Computed values

compound & symmetry & case & functional & remark & maximum zone-center phonon frequency (no LO-TO splitting) [cm-1] \\
\hline
tungsten molybdenum sulfide WMoS$_{4}$ & - & two-dimensional crystal, in-plane ε$_{xx}$ = ε$_{yy}$ = -2% & PET-OMat-S (machine-learned potential) & without LO-TO splitting & 456 \\
intermetallic Co$_{3}$Fe & Pm$\bar{3}$m & - & PW91 & without LO-TO splitting & 304 \\
indium aluminum antimonide InAlSb$_{2}$ & R3m & cell parameters taken from GaAlSb$_{2}$ & DFT-PBEsol & without LO-TO splitting & 340 \\
scandium gallium nitride Sc$_{7}$GaN$_{8}$ & P$\bar{6}$m2 & - & PET-OMAD-S (machine-learned potential) & without LO-TO splitting & 675 \\